Simulation summary

According to PBEsol + transition-state theory with r2SCAN vibrations, the W adatom on Si/W-terminated C11b WSi2(110) (ideal cut) (remark: the same calculation in r2SCAN missed its lab check on pure metals' adatoms; its lowest form is W on Si's site plus Si adatom; this ideal face wouldn't be stable in equilibrium) has a base-10 logarithm of the defect diffusion coefficient (cm²/s) parallel to [1̄10] at 300 °C of -22.4.